Calculated properties

Task: estimate the PBE result for a neutral S vacancy defect (v_S) (site 1 of 4) in WMoS2Se2 (P3m1) (periodic cell with 36 atoms).
Answer: calculated gap between filled and empty levels 0.000 eV

Task: estimate the PBE result for a neutral P-on-Al antisite (P_Al) in ordered Ga0.5Al0.5P (P3m1) (periodic cell with 36 atoms) (remark: doubtful).
Answer: calculated gap between filled and empty levels 0.302 eV

Q: What does r2SCAN give for ordered Sn0.25Si0.75 (P3m1)?
A: The calculated gap between filled and empty levels is 0.150 eV.

Task: estimate the PBE result for Ga on the Si site (Ga_Si) (site 2 of 4) in ordered Si0.5Ge0.5 (P3m1) (1/16 substitution).
Answer: calculated gap between filled and empty levels 0.000 eV

Task: estimate the HSE06 result for a neutral In vacancy defect (v_In) in ordered In0.25Ga0.75Se (P2_1/m) (periodic cell with 32 atoms).
Answer: calculated gap between filled and empty levels 0.000 eV

Task: estimate the LDA result for Ag on the Cd site (Ag_Cd) (3-fold site) in KCd4P3 (R-3m) (-3% equibiaxial strain parallel to (0001), Ag doping level 6.25%).
Answer: calculated gap between filled and empty levels 0.000 eV

Q: What does LDA give for a neutral N vacancy defect (v_N) (next to 6 Sc) in YSc5N6 (C2/m) (periodic cell with 36 atoms)?
A: The calculated gap between filled and empty levels is 0.000 eV.

Q: What does PBEsol give for P on the S site (P_S) (site 4 of 6) in Be2Zn6S6TeSe (Pm) (1/12 substitution)?
A: The calculated gap between filled and empty levels is 0.000 eV.

Task: estimate the PBEsol result for Ge on the P site (Ge_P) (site 4 of 4) in Cu4SnP10 (R3m) (doped with 10% germanium).
Answer: calculated gap between filled and empty levels 0.000 eV

Q: What does PBEsol give for a neutral As-on-Ga antisite (site 1 of 4) in Ga4Al2As5N (Pm) (24-atom cell)?
A: The calculated gap between filled and empty levels is 0.000 eV.

Q: What does PBE0 give for P substituting for C in Al2CO (P-6m2) (1 in 8)?
A: The calculated gap between filled and empty levels is 1.354 eV, the net spin moment of the cell is 1 μB and the largest spin moment on one atom is 0.033 μB.

Task: estimate the PBE+D3(BJ) result for In5Ga2AlSb8 (Amm2).
Answer: calculated gap between filled and empty levels 0.042 eV

Task: estimate the HSE06 result for P on the Te site (P_Te) in Li3SbTe4 (P-43m) (1/16 substitution).
Answer: calculated gap between filled and empty levels 1.001 eV, net spin moment of the cell 1 μB and largest spin moment on one atom 0.320 μB

Q: What does PBEsol give for NaFeO2 (C2/m)?
A: The calculated gap between filled and empty levels is 0.000 eV.

Q: What does PBE give for Ti on the Nb site (Ti_Nb) (site 2 of 4) in ordered Ta0.25Nb0.75Sb (Cm) (1/12 substitution)?
A: The calculated gap between filled and empty levels is 0.000 eV.

Q: What does revPBE+D3(BJ) give for S on the As site (S_As) (site 5 of 6) in InGa4AlAs6 (P3m1) (doped with 16.7% sulfur)?
A: The calculated gap between filled and empty levels is 0.000 eV.

Task: estimate the LDA result for Sn substituting for Sb in BiSbSeTe2 (R3m) (25% Sn).
Answer: calculated gap between filled and empty levels 0.000 eV

Task: estimate the PBE0 result for N on the O site (N_O) (next to 1 Hf and 2 Ti) in ordered Hf0.5Ti0.5O2 (Cm) (doped with 12.5% nitrogen).
Answer: calculated gap between filled and empty levels 2.995 eV, net spin moment of the cell 1 μB and largest spin moment on one atom 0.567 μB

Q: What does revPBE+D3(BJ) give for In3Ga2P3As2 (Cm)?
A: The calculated gap between filled and empty levels is 0.192 eV.

Q: What does LDA give for a neutral Ge vacancy defect (v_Ge) (next to 4 Si) in ordered Ge0.4Si0.6 (Cm) (periodic cell with 30 atoms)?
A: The calculated gap between filled and empty levels is 0.000 eV.

Q: What does PBEsol give for Sb substituting for Mg in chalcopyrite MgSnAs2 (I-42d) (1 in 8)?
A: The calculated gap between filled and empty levels is 0.000 eV.

Task: estimate the PBE+D3(BJ) result for a neutral interstitial Cu atom (Cu_i) in beta-Sn3N4 (periodic cell with 28 atoms).
Answer: calculated gap between filled and empty levels 0.000 eV

Task: estimate the PBE0 result for a neutral B vacancy defect (v_B) in calcite-type InBO3 (R-3c) (periodic cell with 40 atoms).
Answer: calculated gap between filled and empty levels 2.457 eV, net spin moment of the cell 3 μB and largest spin moment on one atom 0.910 μB

Task: estimate the PBEsol result for In6As5N (P31m).
Answer: calculated gap between filled and empty levels 0.000 eV